HSE06 predicts that Hf5Co2Sb [Fmmm] has a density of states within about 0.4 eV of the Fermi level of 0.671 states/eV per atom.